First-principles data

Crystal & Space group & Method & Largest atomic moment [μB] & Magnetisation [T] & Lead of parallel spins over the best other order [meV per magnetic atom] & observed \\
\hline
monoclinic F3 Mn1 & C2/c, #15 & DFT-HSE06 & 3.27 & 0.85 & 26 & ordered moment 4 μB (monoclinic, for Mn, 4.2 K) \\